nitrogen-on-oxygen substitutional defect in InGaZnO₄ (amorphous, low density, 5.53 g/cm³), charge -1, as a nitride ion, with N bonded to Zn at 1.87 Å, Zn at 1.92 Å, Ga at 1.96 Å, In at 2.13 Å
functional: DFT-r2SCAN
remark: a learned potential made the glass
highest harmonic wavenumber of the defect's atoms, with the host held: 698 cm-1
Bader charge of that N: -1.54 e

methylated a-SiO₂ representing SiOCH, with surface densities of 2.8 nm⁻² for Si-CH₃ and 1.4 nm⁻² for OH, reaction C-H* + RuO4 → C-(RuO4·H)* at a full inhibitor layer of (dimethylamino)trimethylsilane (bound by SiMe3(NMe2) + H* → SiC3H9* + C2H7N; 0.7 per nm²), 1.45 nm² supercell
functional: r2SCAN+rVV10
remark: not checked against measurements; one patch of a glass that a learned potential made; the slab may have a lower form
transition-state energy (relative to the separated reactants): 0.78 eV
activation barrier (from the adsorbed state): 1.38 eV
shift of the transition-state energy by the inhibitor (inhibited less uninhibited surface, each at its best site): 0.00 eV
reaction energy (from the separated reactants to the adsorbed products): -0.91 eV